First-principles data

compound, space group, system, method, remark, result
C14 WBe2, P63/mmc, r2SCAN structure, PBEsol + Boltzmann transport with a constant relaxation time, the same calculation in r2SCAN missed its lab check on Hall coefficients for a constant mean free path; the mean Hall coefficient's sign depends on the scattering that is assumed, "ordinary RH at 295 K (H ∥ a, low-field limit, negative if electron-like) -4.69 ×10⁻¹⁰ m³/C; weak-field ordinary Hall constant at 295 K for a c-axis field (positive if hole-like) 0.645 ×10⁻¹⁰ m³/C; direction-averaged ordinary low-field Hall coefficient RH at 295 K (negative for electrons) -2.91 ×10⁻¹⁰ m³/C"
reaction NiCp(NO)* → Ni(Cp)* + NO* on Ni/Si-terminated NiSi(111), -, -, rev-vdW-DF2, this method puts whole depositions too far uphill, reaction energy at infinite separation of the adsorbed species -0.96 eV
wurtzite aluminium nitride, "P63mc, no. 186", "Si-for-N substitution, net magnetization 2 μB (q = +1), 1 μB (q = 0)", HSE, such values missed their lab check, emission linewidth at 0 K for hole capture by the 0 charge state 0.47 eV
Pt, Fm-3m, "free-standing 1.11 nm thick (110) film, 8 atomic layers, 300 K, current along [1-10]", RPBE on rescaled PBEsol geometries, not checked against measurements, ballistic-limit G/W (chemical potential shift Δμ = -0.2 eV) 24.5 G₀/nm; ballistic-limit G/W (chemical potential shift Δμ = -0.1 eV) 26.4 G₀/nm; ballistic-limit G/W (chemical potential shift Δμ = +0.1 eV) 22.7 G₀/nm; ballistic-limit G/W (chemical potential shift Δμ = +0.2 eV) 19.8 G₀/nm
reaction ZrCl2(NH2)2(g) + e⁻ → ZrCl(NH2)2⁺(g) + Cl(g) + 2e⁻, -, -, CCSD(T)//ωB97X-D3(BJ), not checked against measurements, thermochemical reaction threshold ΔE(0 K) 11.56 eV
amorphous SiO2 bearing 4.1 fluorine atoms per square nanometer, -, "C atom (in C4H12HfO4; bonded to 3 H and O; C-O 1.40 Å; one of 3 alike) of reacted Hf(OMe)4 (split into C3H9HfO3 (on O) and CH3O (on Si)), 0.69 nm⁻² coverage", r2SCAN ΔSCF on r2SCAN+rVV10 geometries, "its lab check passed, but had no case like this; one small patch, and a learned potential made the glass; the surface is metastable, as it has a lower form; other products may be lower", "C 1s binding energy (referenced to the vacuum level of the adsorbate-free surface, calibrated to one measured line) 291.91 eV"
cubic gallium monoarsenide, -, "O-for-As substitution, charge 0, spin 1/2, about C3v symmetry, nucleus: Ga with 4 As at 2.45 to 2.46 Å, 4.05 Å from the atom with the most spin, mean of 3 alike", r2SCAN on HSE06 geometries, this charge is never the stable one, atomic spin population (Voronoi partitioning) 0.025 electrons
gas-phase dissociative electron attachment e⁻ + dmbd → CH3C(CH2)CCH2 + CH3⁻, -, "parent molecule: 2,3-dimethyl-1,3-butadiene", PBE0-D3(BJ)//ωB97X-D3(BJ), not checked against measurements, thermochemical reaction threshold ΔE(0 K) 3.78 eV
otherwise H-passivated Si(001)-2×1 surface with rebonded SB steps, -, "reaction PH2* + H* → PH* + H2(g) (elimination from an adsorbed fragment; the group's H leaves with the other site's H) at two neighbouring rebonded atoms at a step's foot (Si-PH2 and Si-H), in-plane supercell area 4.73 nm²", RPBE//r2SCAN+rVV10, not checked against measurements, "ΔE_rxn (separated products, best site found) 1.21 eV"
wurtzite beryllium monoxide, -, "Ge-for-Be substitution, q = +2", r²SCAN, -, d(Ge–O) for the 3 closest O atoms 1.76 Å; stretching force constant between germanium and each of its 3 nearest oxygen atoms 24.6 eV/Å²; interatomic distance r(Ge–O) to the 4th closest O atom 1.77 Å; bond-stretching force constant k between Ge and its 4th closest O atom 22.3 eV/Å²
clean C54-TiSi2(001) slab, -, "O atom (bonded to H and O, and to Ti of the surface) of intact adsorbed H2O2, 0.64 nm⁻² coverage", r2SCAN ΔSCF on r2SCAN+rVV10 geometries, "its lab check passed, but had no case like this; the thin slab distorts; the surface is metastable, as it has a lower form; at best metastable, as a reacted form is lower", BE(O 1s) relative to the Fermi edge with single-line experimental calibration 533.18 eV
"amorphous Si3N4 with 4.3 NH2 and 4.3 NH per nm², carrying the product of N-H* + RuCp2 → N-Ru(C5H5)* + CpH", -, "reaction Ru(C5H5)* + H2 → RuH* + CpH, in-plane cell area 1.16 nm²", optB88-vdW//r2SCAN+rVV10, "not checked against measurements; from a constrained structure, not a true saddle; its edge-sharing tetrahedra may be unusually reactive; one patch of a glass that a learned potential made; the reference surface relaxed to a lower form; the slab has a lower form; the surface rearranged as it relaxed", energy barrier with respect to the adsorbed state 0.81 eV; ETS − E(separated reactants) 0.71 eV
non-crystalline SiO2 on the (001) plane of beta-phase Ga2O3, -, Si atom (bonded to 4 O at 1.59 to 1.65 Å; 5.0 Å into the amorphous SiO2 from the interface) in a stack, HSE06 ΔSCF, atoms' shifts narrowly missed their lab check; one small model of the interface; the frozen core made Si's shifts 12% too large in test molecules, Si 2p binding energy shift relative to the average inside the amorphous SiO2 0.13 eV
Ir (iridium), "Fm-3m, no. 225", "S bound to a monovacancy, S adjacent to 8 Ir, relative to the vacancy-free host and S2 gas", PBEsol on rescaled r2SCAN geometries, not checked against measurements, solution energy E_sol excluding zero-point energy 1.42 eV; impurity solution energy after r2SCAN zero-point correction 1.45 eV
Mg-doped antipolar orthorhombic Pbca Hf0.5Zr0.5O2 with 3.12% Mg on the cation sites and 1.56% charge-compensating O vacancies on the O sites, -, "Zr16Hf15MgO63 SQS supercell, one configuration, matched to the polar phase's (111) plane at +2% biaxial strain, own lowest-energy orientation", HSE06 on r2SCAN+rVV10 geometries, not checked against measurements, "offset of the highest occupied level from that of the polar Pca2_1 film, aligned at the anions -0.07 eV; conduction-band offset relative to the polar Pca21 film (anion-aligned) 0.04 eV"
Co (cobalt metal), "P63/mmc, no. 194", "phosphorus atoms randomly occupying cobalt lattice sites, defect-to-lattice-site ratio 6.2:100, initial spin moments aligned parallel, no thermal displacements, directional average", PBEsol + Kubo-Greenwood, not checked against measurements; functionals differ widely on it, residual electrical resistivity of the up-spin subband alone (initial moments taken as spin up) 65 micro-ohm cm; residual resistivity ρ_↓ of the spin channel antiparallel to the initial magnetic moments 140 micro-ohm cm
Ta(HF)NF2 on N-terminated ε-TaN(10-11), -, -, rev-vdW-DF2, "some starts fell apart, so it may be short-lived", minimum adsorbate–surface Ta–N distance 2.02 Å; d_min(Ta_ads-Ta_surf) 2.74 Å; minimum adsorbate–surface F–Ta distance 2.11 Å; minimum adsorbate–surface N–Ta distance 2.06 Å; longest Ta-F bond length in the adsorbate 2.42 Å; fluorine–hydrogen bond length in the adsorbate 0.96 Å
"the aqueous conversion of [BiCl4(H2O)2]⁻ (octahedral, singlet) to [BiCl4]⁻ (seesaw, singlet)", -, balanced by liquid water, ωB97M-V/SMD//B3LYP-D4 with no outer waters, not checked against measurements, ΔG⦵ at 25 °C -8.4 kJ/mol
the aqueous oxidation of the Si-Si bond of Si(AsH2)(SiH3)(OH)-SiH3 (a cluster model of silicon with arsenic) by peracetic acid, -, "3 further explicit waters, etchant at 1 mol/L, multistep oxidation", ωB97M-V/SMD//B3LYP-D4, this method missed its lab check, "G_rel of the reactant complex (RC) at 25 °C, with the infinitely separated reactants set to zero 17.0 kJ/mol; Gibbs free energy difference ΔG at 25 °C of transition state 1 (Si-O formation accompanied by H transfer) with respect to the sum of the isolated reactants 74.1 kJ/mol; ΔG of the adduct intermediate with respect to the separate reactants at 25 °C 69.1 kJ/mol; free energy of the second transition state (formation of the Si-O bond with cleavage of the Si-Si and O-O bonds) with respect to the isolated reactants at 25 °C 87.0 kJ/mol; G_rel of the product complex (25 °C, reference: infinitely separated reactants) -509.9 kJ/mol"
rhombohedral barium metatitanate, "R3m, no. 160", Cu-for-Ba substitution, HSE, this method missed its lab check, most positive stable charge 1 e; minimum stable charge state -1 e
the gas-phase reaction IrCp(cod) + NH3 → Ir(NH2)(cod) + CpH, -, "cod: 1,5-cyclooctadiene", transition-state theory on ωB97M(2)//ωB97M-V, "not checked against measurements; the saddle lies below the separated products; a species has a lower, rearranged form; the barrier from the reactants' complex may be much higher", log10 of the pseudo-first-order rate coefficient (s⁻¹) at 200 °C under 100 Pa of the co-reactant -18.8; log10 of the pseudo-first-order rate coefficient (s⁻¹) at 300 °C under 100 Pa of the co-reactant -14.0; log10 of the pseudo-first-order rate coefficient (s⁻¹) at 400 °C under 100 Pa of the co-reactant -10.6
baddeleyite (zirconium(IV) oxide), -, "Te-for-O substitution, 3-fold Zr-coordinated O site, mean distance 2.09 Å, total magnetic moment 0 μB for q = +8 and 1 μB for q = +7", r²SCAN, "it has rearranged away from the named sites; one charge is never the lowest (negative U); an unsure charge correction; one vibration describes it poorly; the host also self-traps holes; such barriers missed their lab check, and real ones can be far lower", "classical activation energy for hole capture at charge +7, from the CC diagram 0.28 eV; Marcus barrier for hole capture in charge state +7 0.14 eV"
diffusion of the Ru self-interstitial along the Σ7 (321)[-111] symmetric tilt grain boundary in CsCl-type RuAl, -, -, r²SCAN, not checked against measurements, segregation energy relative to the same defect in bulk RuAl (negative = favourable) -3.26 eV
F_O in amorphous In-Ga oxide (In:Ga = 1:1), -, "O site originally coordinated by three In at 2.05, 2.06 and 2.09 Å, Fermi level at the CBM, relative to ½F2 and ½O2", HSE, "a learned potential made the glass; not checked against measurements; one site in one model; the ion has left its site, so it's more like an interstitial near a neutral vacancy", defect formation energy E^f[X^q] for q = -1 0.36 eV
Pd/Si-terminated Fe2P-type Pd2Si(0001) with one adsorbed N atom per cell, -, "cut with its top layer 1.75 Å above the next (Pd/Si) layer, termination variant 1, 145 Å² surface cell", r2SCAN + Boltzmann transport, this method missed its lab check on pure metals, "diffuse scattering fraction 1 - p (0 for specular scattering) 0.508; dρ/d(1/t) per surface in the thick-film limit 25.32 μΩ cm nm; non-specular (diffuse) scattering cross section per defect 64.8 Å²; resistivity-thickness product increment from surface defects, per unit areal density (1 nm⁻²), referenced to the clean surface 32.32 μΩ cm nm"
gas-phase reaction SbH2(NEtMe) → SbH + HNEtMe, -, -, ωB97M-V//PBE0-D3(BJ), not checked against measurements, ΔH_rxn at 298 K 69.2 kJ/mol; Gibbs free energy change of the reaction at 298 K and 1 bar 25 kJ/mol; Gibbs free energy change of the reaction at 500 K and 1 bar -5 kJ/mol; Gibbs free energy change of the reaction at 700 K and 1 bar -34 kJ/mol
reaction H2* → 2 H* on Si-terminated CoSi2(111) precovered with 2.0 Co(Cp) per nm², -, slab cell with a surface area of 1.49 nm², r2SCAN+rVV10//rev-vdW-DF2, the same calculation in rev-vdW-DF2 missed its lab check on clean surfaces' barriers; the clean surface was searched harder than the layer; the clean surface's cell may differ in width; the clean surface's value is doubtful; it binds differently on the clean surface, "coverage-induced shift of the transition-state energy from its clean-surface value, both relative to the gas phase 0.49 eV"
hcp hafnium metal, "P63/mmc, no. 194", r²SCAN geometry, HSE, -, ρλ along the a axis at constant λ 15.5 ×10⁻¹⁶ Ω m²; ρλ along the c axis at constant λ 13.7 ×10⁻¹⁶ Ω m²; resistivity-mean free path product ρλ in the constant-λ approximation (from the orientationally averaged conductivity) 14.8 ×10⁻¹⁶ Ω m²
the aqueous equilibrium [Ru(H2O)6]³⁺ + C6H5N3 ⇌ [Ru(C6H5N3)(H2O)5]³⁺ + H2O, -, "ligand, in any protonation state: benzotriazole", ωB97M-V/SMD//B3LYP-D4 with no outer waters, this method missed its lab check; the method's mean absolute error on like measurements is 8.1 log units, log10 K_assoc at T = 25 °C 6.7; ΔG° of reaction at 25 °C -38.4 kJ/mol
an isolated pair of neutral Cu and Tc atoms, -, "lowest electronic state found, relative to the separate atoms", scalar-relativistic PBE0, not checked against measurements, V(r = 1.3 Å) 29.17 eV; V(r = 1.4 Å) 18.53 eV; V(r = 1.5 Å) 11.52 eV; V(r = 1.6 Å) 6.779 eV; V(r = 1.8 Å) 1.553 eV; V(r = 2 Å) -0.607 eV
"α-Al2O3 (0001) (hydroxylated, bridging OH: 15.3 nm⁻²)", -, "Ga atom (bonded to 3 F, and to O of the surface) of intact adsorbed GaF3, 0.73 nm⁻² coverage", r2SCAN on r2SCAN+rVV10 geometries, -, "net Bader charge of the gallium atom in the ground state 2.04 e; net Bader charge of the core-ionized gallium atom, core-hole charge included 2.49 e; ΔN_Bader of the adsorbate (core-hole state minus ground state, overestimates charge transfer) 0.24"
W(C6H6)* dissociation to W* + C6H6* over the Si-terminated tetragonal WSi2(112) slab, -, -, RPBE//rev-vdW-DF2, "only an estimate, as no saddle converged", activation energy from the adsorbed reactant 1.85 eV